Calculated properties

the gas-phase protolysis Rh(EtCp)(chd) + N2H4 → Rh(NH2NH)(chd) + EtCpH (EtCpH: 1-ethylcyclopentadiene, chd: 1,3-cyclohexadiene) was studied in PBE0-D3(BJ)//ωB97X-D3(BJ) (remark: the same calculation in ωB97M-V missed its lab check on activation energies), where its Δ‡H at 298 K (singlet PES, referenced to separated reactants) equals 148.6 kJ mol⁻¹.

the protonolysis channel of the gas-phase Al(CH₃)₂Cl + HN(CH₃)₂ reaction leading to Al(N(CH₃)₂)(CH₃)Cl + CH₄ was studied in CCSD(T)//ωB97X-D3(BJ) (remark: the same calculation in ωB97M-V missed its lab check on activation energies), where its Δ‡H at 298 K (singlet PES, referenced to separated reactants) equals 9.1 kJ mol⁻¹.

Within r²SCAN-D4//ωB97X-D3(BJ), the gas-phase formation of MoH(O)Cl₂ and SiHCl₃ from MoOCl₃ and SiH₂Cl₂ via ligand exchange (remark: not checked against measurements) is found to have a Δ‡H at 298 K (doublet PES, referenced to separated reactants) of 42.7 kJ mol⁻¹.

the oxygen-transfer redox reaction Ru(CH₂CHCHCH₂)(CO)₂(g) + N₂O(g) → RuO(CH₂CHCHCH₂)(CO)₂(g) + N₂(g) was studied in PW6B95-D3(BJ)//ωB97X-D3(BJ) (remark: the same calculation in ωB97M-V missed its lab check on activation energies; a far lower saddle may exist), where its Δ‡H at 298 K (singlet PES, referenced to separated reactants) equals 124.5 kJ mol⁻¹.

the gas-phase abstraction Mo(PhEt)2 + CH3 → Mo(cyclo[C(CHCH3)CHCHCHCHCH])(PhEt) + CH4 (PhEt: ethylbenzene) was studied in r²SCAN-D4//ωB97X-D3(BJ) (remark: the same calculation in ωB97M-V missed its lab check on activation energies), where its Δ‡H at 298 K (doublet PES, referenced to separated reactants) equals 26.1 kJ mol⁻¹.

Within ωB97M-V//ωB97X-D3(BJ), the protonolysis reaction GeCl₂F₂(g) + HF(g) → GeClF₃(g) + HCl(g) (remark: this method missed its lab check on activation energies) is found to have a Δ‡H at 298 K (singlet PES, referenced to separated reactants) of 91.5 kJ mol⁻¹.

the bimolecular gas-phase abstraction step Br + RhH(CO)₄ → Rh(CO)₄ + HBr was studied in PBE0-D3(BJ)//ωB97X-D3(BJ) (remark: the same calculation in ωB97M-V missed its lab check on activation energies), where its Δ‡H at 298 K (doublet PES, referenced to separated reactants) equals -44.5 kJ mol⁻¹.

the protonolysis reaction GeH₄(g) + HBr(g) → GeH₃Br(g) + H₂(g) was studied in ωB97M-V//ωB97X-D3(BJ) (remark: this method missed its lab check on activation energies), where its Δ‡H at 298 K (singlet PES, referenced to separated reactants) equals 161.8 kJ mol⁻¹.

Within CCSD(T)//ωB97X-D3(BJ), the oxidative addition reaction PtCl₂(CO)₂ + H₂S → PtH(SH)Cl₂(CO)₂ in the gas phase (remark: the same calculation in ωB97M-V missed its lab check on activation energies; its basis overbinds saddles with such heavy atoms, so the barrier is probably too low) is found to have a Δ‡H at 298 K (singlet PES, referenced to separated reactants) of 151.3 kJ mol⁻¹.

Within r²SCAN-D4//ωB97X-D3(BJ), the gas-phase protolysis Pt(CH3)3Cp + N2H4 → Pt(NH2NH)(CH3)3 + CpH (remark: the same calculation in ωB97M-V missed its lab check on activation energies; the saddle lies below the separated products) is found to have a Δ‡H at 298 K (singlet PES, referenced to separated reactants) of 54.1 kJ mol⁻¹.

Within PBE0-D3(BJ)//ωB97X-D3(BJ), the protonolysis channel of the gas-phase Ta(CH₃)₃Cl₂ + CH₃C(O)OH reaction leading to Ta(CH₃C(O)O)(CH₃)₂Cl₂ + CH₄ (remark: the same calculation in ωB97M-V missed its lab check on activation energies) is found to have a Δ‡H at 298 K (singlet PES, referenced to separated reactants) of -3.4 kJ mol⁻¹.

the protonolysis reaction W(NH₂)₂Br₃(g) + NH₃(g) → W(NH₂)₃Br₂(g) + HBr(g) was studied in PW6B95-D3(BJ)//ωB97X-D3(BJ) (remark: the same calculation in ωB97M-V missed its lab check on activation energies; the saddle lies below the separated products; strong spin-orbit coupling is left out), where its Δ‡H at 298 K (doublet PES, referenced to separated reactants) equals 13.8 kJ mol⁻¹.

the protonolysis reaction SiHCl₂OCH₃(g) + CH₃OH(g) → SiCl₂(OCH₃)₂(g) + H₂(g) was studied in ωB97M-V//ωB97X-D3(BJ) (remark: this method missed its lab check on activation energies), where its Δ‡H at 298 K (singlet PES, referenced to separated reactants) equals 112.7 kJ mol⁻¹.

the gas-phase ligand exchange MoH2(EtCp)2 + AlH3 → MoH3(EtCp) + AlH2(EtCp) was studied in ωB97M-V//ωB97X-D3(BJ) (remark: not checked against measurements; the saddle lies below the separated products), where its enthalpy of activation at 298 K (triplet pathway, from separated reactants) equals 94.5 kJ mol⁻¹.

Within CCSD(T)//ωB97X-D3(BJ), the protonolysis reaction SiH₂Cl₂(g) + CH₃SH(g) → SiH₂ClSCH₃(g) + HCl(g) (remark: the same calculation in ωB97M-V missed its lab check on activation energies; part of the path wasn't followed, so the barrier may be higher) is found to have a Δ‡H at 298 K (singlet PES, referenced to separated reactants) of 104.4 kJ mol⁻¹.

the bimolecular gas-phase abstraction step H + Ta(CH₃O)₅ → Ta(CH₃O)₄(HCHO) + H₂ was studied in ωB97M-V//ωB97X-D3(BJ) (remark: this method missed its lab check on activation energies), where its Δ‡H at 298 K (doublet PES, referenced to separated reactants) equals 20.8 kJ mol⁻¹.

Within CCSD(T)//ωB97X-D3(BJ), the protonolysis reaction WO₂Cl₂(g) + HBr(g) → WO₂BrCl(g) + HCl(g) (remark: the same calculation in ωB97M-V missed its lab check on activation energies; its basis overbinds saddles with such heavy atoms, so the barrier is probably too low) is found to have a Δ‡H at 298 K (singlet PES, referenced to separated reactants) of 47.1 kJ mol⁻¹.

Within ωB97M-V//ωB97X-D3(BJ) (ωB97X-V for some structures), the gas-phase ligand exchange W(CH3)6 + BH3 → WH(CH3)5 + BH2CH3 (remark: not checked against measurements) is found to have a Δ‡H at 298 K (singlet PES, referenced to separated reactants) of -7.4 kJ mol⁻¹.

the gas-phase silylation Cu(P(CH3)3)(acac) + Si2H6 → Cu(P(CH3)3)(SiH3) + SiH3OC(CH3)(CHC(CH3)(O)) (acac: acetylacetonate) was studied in PW6B95-D3(BJ)//ωB97X-D3(BJ) (remark: not checked against measurements), where its Δ‡H at 298 K (singlet PES, referenced to separated reactants) equals 55.2 kJ mol⁻¹.

Within r²SCAN-D4//ωB97X-D3(BJ), the gas-phase formation of InHF₂ and SiHCl₂F from InF₃ and SiH₂Cl₂ via ligand exchange (remark: not checked against measurements) is found to have a Δ‡H at 298 K (singlet PES, referenced to separated reactants) of -17.4 kJ mol⁻¹.

the protonolysis reaction Ti(NH₂)I₃(g) + NH₃(g) → Ti(NH₂)₂I₂(g) + HI(g) was studied in CCSD(T)//ωB97X-D3(BJ) (remark: the same calculation in ωB97M-V missed its lab check on activation energies; the saddle lies below the separated products; its basis overbinds saddles with such heavy atoms, so the barrier is probably too low), where its Δ‡H at 298 K (singlet PES, referenced to separated reactants) equals 51.8 kJ mol⁻¹.

Within PBE0-D3(BJ)//ωB97X-D3(BJ), the protonolysis reaction WBr₅(g) + N₂H₄(g) → W(NH₂NH)Br₄(g) + HBr(g) (remark: the same calculation in ωB97M-V missed its lab check on activation energies; strong spin-orbit coupling is left out) is found to have a Δ‡H at 298 K (doublet PES, referenced to separated reactants) of -29.3 kJ mol⁻¹.

the gas-phase ligand exchange SiH(N(CH₃)₂)3 + Zn(C₂H₅)₂ → Si(CH₂CH₃)(N(CH₃)₂)3 + ZnH(C₂H₅) was studied in r²SCAN-D4//ωB97X-D3(BJ) (remark: not checked against measurements), where its Δ‡H at 298 K (singlet PES, referenced to separated reactants) equals 87.0 kJ mol⁻¹.

the gas-phase abstraction NbH3Cp2 + CH3 → NbH2Cp2 + CH4 was studied in r²SCAN-D4//ωB97X-D3(BJ) (remark: the same calculation in ωB97M-V missed its lab check on activation energies), where its Δ‡H at 298 K (doublet PES, referenced to separated reactants) equals -0.8 kJ mol⁻¹.